Calculated properties

| crystal | symmetry | functional | remark | mean distance from Te to its 4 nearest neighbours [Å] |
|---|---|---|---|---|
| orthorhombic Cd₄Mg₄S₄Se₃Te | Imm2 | DFT-PBEsol | - | 2.720 |
| monoclinic C₂Ni₆ScTe₂ | Pm | DFT-PBEsol | - | 2.550 |
| orthorhombic Li₄O₈SeTe | Amm2 | DFT-PBEsol | - | 1.836 |
| tetragonal BaO₄Te | I4₁/a | DFT-PBEsol | doubtful | 1.841 |